amorphous InGaZnO4 with 6.9 OH per nm², etch step *Zn + *OH + HF(g) + NH3(g) → *Zn-F + H2O(g) + NH3(g) (HF turning OH into H2O, with NH3 as the proton's relay, with its F going to Zn), 1.16 nm² cell by r2SCAN+rVV10 (remark: one patch of a glass that a learned potential made; the surface is metastable, as it has a lower form) -> equilibrium length of the newly formed Zn-F bond in the optimized product structure 1.94 Å